Simulation summary

We ran r2SCAN+rVV10 on the reaction HfCp(NMe2)3 → C11H22HfN3* + H* (by C-H scission; HfCp(NMe2)3 = (cyclopentadienyl)tris(dimethylamido)hafnium) at a full inhibitor layer of ethanol (bound by EtOH → C2H5O* + ½ H2; 4.7 per nm²) on bare Cu(111) (1.48 nm² cell) (remark: not checked against measurements; a product has no bond to the surface, and might desorb; the inhibitors move aside, over an unknown barrier) and found that its reaction energy (from the separated reactants to the adsorbed products) is 0.61 eV.
When the reaction MoOCl4* + Al* → MoOCl3* + AlCl* on the Mo(110) surface is calculated with r2SCAN+rVV10//rev-vdW-DF2 (remark: this method puts whole depositions too far uphill), the reaction energy (each species adsorbed separately) is -0.75 eV.
When cyclo[C(CHCH)CCCHCH]_ad + O_ad → cyclo[C(CHC)CCCHCH]_ad + OH_ad on the (10-15) surface of Ru is calculated with rev-vdW-DF2 (remark: not checked against measurements), the reaction energy (each species adsorbed separately) is 0.16 eV.
When the reaction O-[C6H12BO2]* + MoO2Cl2 → O-MoOCl2(O[C6H12BO2])* at a full inhibitor layer of pinacolborane (bound by HBpin + H* → BC6H12O2* + H2; 2.8 per nm²) on amorphous SiO2 film surface with an areal OH density of 4.1/nm² (1.45 nm² of surface per supercell) is calculated with r2SCAN+rVV10 (remark: not checked against measurements; one patch of a glass that a learned potential made; the reference layer relaxed to a lower form; the slab has a lower form), the reaction energy (from the separated reactants to the adsorbed products) is -0.23 eV.
We ran RPBE//rev-vdW-DF2 on the reaction MoO* → Mo* + O* on Mo/N-terminated β-Mo2N(001) (remark: this method puts whole depositions too far uphill) and found that its reaction energy (each species adsorbed separately) is 0.93 eV.
We ran HSE06-D3(BJ)//r2SCAN+rVV10 with a ωB97M-V cluster correction on the reaction Cl* + H* → HCl(g) (recombinative desorption) at the two atoms of one dimer (Ge-Cl and Ge-H) on otherwise H-covered Ge(001)-2×1 (2.56 nm² cell) (remark: not checked against measurements) and found that its reaction energy (to the separated products) is 2.16 eV.
We ran optB88-vdW//r2SCAN+rVV10 on the reaction Mo(CO)5* + H2 → Mo(CO)4(H2)* + CO on amorphous WO3 with 4.1 OH per nm² (a model of tungsten's native oxide), carrying the product of Mo(CO)6 → Mo(CO)5* + CO (1.46 nm² cell) (remark: not checked against measurements; one patch of a glass that a learned potential made; the precursor's own reaction is doubtful; the reference surface relaxed to a lower form) and found that its reaction energy (from the separated reactants to the adsorbed products) is 0.74 eV, its reaction energy (from the separated reactants to the separated products) is 1.04 eV and its desorption energy of the gaseous product is 0.30 eV.
When the reaction H* + H* → H2(g) (recombinative desorption) with one atom from each of two neighbouring top atoms that aren't dimerised (SiH-H and SiH-H) on hydrogen-covered silicon (001)-2×1 surface with its in-plane lattice parameter changed by +3.0% (slab model with a 2.51 nm² lateral cell) is calculated with ωB97M-V//r2SCAN+rVV10 (remark: not checked against measurements), the reaction energy (to the separated products) is 0.39 eV, the reaction energy (to the adsorbed products, before desorption) is 0.37 eV and the desorption energy of the gaseous product is 0.02 eV.
We ran r2SCAN+rVV10 on the reaction Si-O + H2 → Si-H + H-O of one molecule with one Si-O bond in porous organosilicate glass (SiCOH) with two methyl groups to three Si (modelled as Si27C18O45H54) (mean over 3 typical bonds) (remark: this method missed its lab check on reaction energies; the glass is a bond-switching model) and found that its reaction energy (from the free gas and the empty glass, negative if favourable) is 1.26 eV.
We ran rev-vdW-DF2 on SiI2CH3* → CH3* + SiI2* on Si-terminated Mo3Si(110) (remark: not checked against measurements) and found that its reaction energy (each species adsorbed separately) is 0.36 eV.
When the reaction SiOCH(CH3)2* → CH3CH(CH3)O* + Si* on Si-terminated C54-TiSi2(111) is calculated with rev-vdW-DF2 (remark: not checked against measurements; the surface itself rearranges), the reaction energy (each species adsorbed separately) is -0.02 eV.
We ran rev-vdW-DF2 on H2O2* → 2 OH* on Rh(111) (remark: not checked against measurements) and found that its reaction energy (each species adsorbed separately) is -2.84 eV.
When the reaction Ta((CH3)3CN)(N(CH3)2)(NH)* → Ta((CH3)3CN)(N(CH3)2)N* + H* on N-terminated ε-TaN(10-11) is calculated with RPBE//rev-vdW-DF2 (remark: this method puts whole depositions too far uphill), the reaction energy (each species adsorbed separately) is -0.11 eV.
When Co(CH3N(CH3)CH2CHN(CH3)CH3)Cl2* dissociation to CoCl2* and CH3N(CH3)CH2CHN(CH3)CH3* on Si-terminated CoSi2(111) is calculated with optB88-vdW//rev-vdW-DF2 (remark: this method puts whole depositions too far uphill; a bond is so stretched that an adsorbate may be little more than its pieces), the reaction energy (each species adsorbed separately) is -0.35 eV.
When the Langmuir–Hinshelwood step H* + Ir(CH3CH(CH2)CH3)F5* → CH3CH(CH3)CH3* + IrF5* on IrAl(110) (Al/Ir-terminated) is calculated with r2SCAN+rVV10//rev-vdW-DF2 (remark: this method puts whole depositions too far uphill; a bond is so stretched that an adsorbate may be little more than its pieces), the reaction energy (each species adsorbed separately) is -0.28 eV.
We ran rev-vdW-DF2 on r2SCAN+rVV10 geometries on the reaction Mg-O + HF → Mg-F + H-O of one molecule with one Mg-O bond in amorphous MgSiO3 (at one 3.05 Å bond picked as typical, with the attacked Mg bonded to 5 O, and the leaving O to 2 Si at angles of 77° and 149° to the bond) (remark: the same calculation in r2SCAN+rVV10 missed its lab check on reaction energies; a learned potential made the glass; other bonds change too; the search is unsure in glasses with a metal; the attacked bond doesn't fully break; counted from a lower form of the glass) and found that its reaction energy (from the free gas and the empty glass, negative if favourable) is 0.21 eV.
When the step Al(N(CH3)2)L* → AlL* + N(CH3)2* (L = N,N'-dimethylacetamidinate) on Al/Sc-terminated Al3Sc(111) (Me-amd: N,N'-dimethylacetamidinate) is calculated with RPBE//rev-vdW-DF2 (remark: this method puts whole depositions too far uphill), the reaction energy (each species adsorbed separately) is 0.64 eV.
When scission of SiH2Cl2* into SiH2Cl* and Cl* on the (011) face of PtSi terminated by Si (axes b < a < c) is calculated with optB88-vdW//rev-vdW-DF2 (remark: not checked against measurements), the reaction energy (each species adsorbed separately) is -1.27 eV.
When dissociation of adsorbed CH3N into CH3* and N* on Al-terminated Al3Ta(110) is calculated with RPBE//rev-vdW-DF2 (remark: not checked against measurements), the reaction energy (each species adsorbed separately) is 0.20 eV.
We ran rev-vdW-DF2//r2SCAN+rVV10 on the reaction CH3O3S* → CH3O2S* + O* at a full inhibitor layer of methanesulfonic acid (bound by MeSO3H → CH3SO3* + ½ H2; 6.1 per nm²) on W (110), bare (1.48 nm² of surface per supercell) (remark: r2SCAN+rVV10 missed its lab check on layers' densities and losses; the products may lie far above their lowest places) and found that its reaction energy (to the adsorbed products) is -1.01 eV.
When CCN* → CN* + C* on the Ni-terminated δ-Ni2Si(100) surface (b < a < c) is calculated with rev-vdW-DF2 (remark: not checked against measurements), the reaction energy (each species adsorbed separately) is -0.22 eV.
When H loss from cyclo[CCHCHCHCHCH]* to the surface, giving cyclo[CCCHCHCHCH]* + H*, on Ir(111) is calculated with RPBE//rev-vdW-DF2 (remark: not checked against measurements), the reaction energy (each species adsorbed separately) is -0.25 eV.
When the reaction Ru(PhEt)(Et-chd) → Ru(Et-chd)* + PhEt* (Ru(PhEt)(Et-chd) = (1-ethyl-1,4-cyclohexadiene)(ethylbenzene)ruthenium) on bare Pt(111) (1.07 nm² cell) is calculated with rev-vdW-DF2//r2SCAN+rVV10 (remark: not checked against measurements; its electronic state is in doubt), the reaction energy (from the separated reactants to the adsorbed products, with the surface annealed) is -3.01 eV.
We ran r2SCAN+rVV10 on the reaction Ge-S + HF → Ge-F + H-S of one molecule with one Ge-S bond in a-GeS2 (local geometry of one site selected for a low transition state: Ge–S 2.25 Å, Ge–S–Ge 104°, 4 S nearest neighbours at the attacked Ge, 2 Ge at the leaving S) (remark: this method missed its lab check on reaction energies; a learned potential made the glass; other bonds change too; includes a lasting rearrangement of the glass) and found that its reaction energy (from the free gas and the empty glass, negative if favourable) is -0.60 eV.
We ran rev-vdW-DF2 on the CCHCHCHCHC_ads → CHCHCHC_ads + CHC_ads step on the Ru/Si-terminated surface of CsCl-type RuSi(110) (remark: not checked against measurements) and found that its reaction energy (each species adsorbed separately) is 0.80 eV.
We ran r2SCAN+rVV10 on the reaction [C4H12NSi]* + Mo(NMe2)4 → NMe2* + [C4H12NSi]Mo(NMe2)3* (Mo(NMe2)4 = tetrakis(dimethylamido)molybdenum) at a full inhibitor layer of bis(dimethylamino)dimethylsilane (bound by SiMe2(NMe2)2 → SiC4H12N* + C2H6N*; 1.1 per nm²) on bare TiN(100) surface (1.78 nm² of surface per supercell) (remark: not checked against measurements; its electronic state is in doubt) and found that its reaction energy (from the separated reactants to the adsorbed products) is 0.89 eV.
When the reaction CH3* + H* → CH4(g) (recombinative desorption) at two neighbouring top atoms (Si-CH3 and Ge-H) on Si(111) surface with all other surface sites capped by H (slab model with a 1.15 nm² lateral cell) is calculated with r2SCAN+rVV10 (remark: not checked against measurements; a state with two lone dangling bonds may have a lower, spin-polarized form), the reaction energy (to the separated products) is 1.84 eV, the reaction energy (to the adsorbed products, before desorption) is 1.74 eV and the desorption energy of the gaseous product is 0.09 eV.
We ran r2SCAN+rVV10//rev-vdW-DF2 on the reaction CH3CH(CH3)O* → CH3C(CH3)O* + H* on Ni(111) (remark: not checked against measurements) and found that its reaction energy (each species adsorbed separately) is 0.39 eV.
When the reaction N-H* + Mo(cht)(CO)3 → N-Mo(CO)3(cht·H)* (Mo(cht)(CO)3 = tricarbonyl(cycloheptatriene)molybdenum) on amorphous Si3N4 with 4.3 NH2 and 4.3 NH per nm² (1.16 nm² cell) is calculated with HSE06-D3(BJ)//r2SCAN+rVV10 (remark: not checked against measurements; its edge-sharing tetrahedra may be unusually reactive; one patch of a glass that a learned potential made; the slab has a lower form), the reaction energy (from the separated reactants to the adsorbed products) is 0.19 eV.
When dissociation of adsorbed Al(CH3)3Cl into Al(CH3)3* and Cl* on Al-terminated RuAl(100) is calculated with optB88-vdW//rev-vdW-DF2 (remark: this method puts whole depositions too far uphill; an adsorbate has partly split), the reaction energy (each species adsorbed separately) is -0.11 eV.
When dissociation of adsorbed SiBrCl into SiBr* and Cl* on Si-terminated TaSi2(10-12) is calculated with r2SCAN+rVV10//rev-vdW-DF2 (remark: not checked against measurements), the reaction energy (each species adsorbed separately) is -0.84 eV.
When hydrogen loss from adsorbed SiH2Br (SiH2Br* → SiHBr* + H*) on the Mo/Si-terminated (110) slab of tetragonal MoSi2 is calculated with RPBE//rev-vdW-DF2 (remark: not checked against measurements), the reaction energy (each species adsorbed separately) is -0.08 eV.